First-principles data

amorphous In-Ga-Zn oxide (In:Ga:Zn = 3:2:1), O atom (bonded to 2 In and 2 Ga at 1.90 to 2.41 Å), defect-free, quenched sample 3; LAK on r2SCAN geometries (remark: such values missed their lab check; a learned potential made the glass); quadrupole coupling C_Q of ¹⁷O -3.84 MHz